Relaxed structures from a DFT study of the gas-phase abstraction Zr(N(CH3)2)4 + CH3 → Zr(CH3NCH2)(N(CH3)2)3 + CH4

They can include metastable forms and fragments. Learned potentials proposed many of the starting structures.

A free molecule (8 C, 23 H, 4 N and 1 Zr atoms, doublet), relaxed in ωB97X-D3(BJ):
36
pbc="F F F"
Zr -0.076 -0.29 -0.004
C 0.676 -2.505 -0.804
H 1.626 -2.955 -1.121
H 0.14 -3.004 0.018
N -0.047 -1.7 -1.634
C 0.479 -1.461 -2.966
H -0.026 -0.595 -3.417
H 1.568 -1.26 -2.956
H 0.31 -2.34 -3.613
C -0.704 2.58 -1.276
H -1.713 2.356 -0.894
H -0.365 3.52 -0.794
H -0.793 2.785 -2.362
N 0.19 1.48 -1.003
C 1.543 1.707 -1.467
H 1.597 1.824 -2.569
H 2 2.609 -1.012
H 2.193 0.851 -1.2
C -3.017 -0.288 -0.137
H -3.659 0.607 -0.012
H -3.666 -1.182 -0.061
H -2.619 -0.266 -1.168
N -1.931 -0.317 0.826
C -2.379 -0.366 2.199
H -1.514 -0.394 2.88
H -2.994 0.518 2.463
H -2.994 -1.265 2.399
C 2.394 -1.099 1.956
H 3.356 -0.55 1.897
H 2.28 -1.44 3.006
H 2.476 -1.992 1.319
N 1.281 -0.284 1.533
C 1.135 0.922 2.328
H 0.283 1.528 1.966
H 2.033 1.57 2.281
H 0.939 0.696 3.396

The reactants' complex (9 C, 27 H, 4 N and 1 Zr atoms, doublet), relaxed in ωB97X-D3(BJ):
41
pbc="F F F"
Zr -0.169 -0.156 0.295
C 0.571 0.908 3.228
H -0.031 0.041 3.54
H 1.578 0.804 3.681
H 0.107 1.814 3.666
N 0.634 0.98 1.786
C 1.412 2.098 1.291
H 2.471 2.051 1.615
H 1.003 3.074 1.621
H 1.416 2.113 0.183
C -1.713 0.546 -2.265
H -2.811 0.486 -2.406
H -1.316 1.229 -3.043
H -1.3 -0.457 -2.472
N -1.363 0.976 -0.928
C -1.871 2.293 -0.609
H -1.569 2.586 0.41
H -1.49 3.067 -1.308
H -2.977 2.331 -0.654
C 2.727 -0.9 -0.742
H 3.287 -1.774 -0.351
H 2.963 -0.04 -0.095
H 3.134 -0.679 -1.75
N 1.301 -1.14 -0.77
C 0.94 -2.268 -1.604
H -0.146 -2.461 -1.549
H 1.45 -3.2 -1.286
H 1.195 -2.101 -2.671
C -0.659 -2.583 1.877
H 0.419 -2.335 1.923
H -1.025 -2.637 2.922
H -0.737 -3.599 1.441
N -1.376 -1.593 1.096
C -2.788 -1.87 0.969
H -3.271 -1.093 0.357
H -3.295 -1.889 1.955
H -2.976 -2.851 0.487
C 1.57 2.056 -2.459
H 1.343 0.991 -2.381
H 0.756 2.783 -2.48
H 2.605 2.397 -2.518
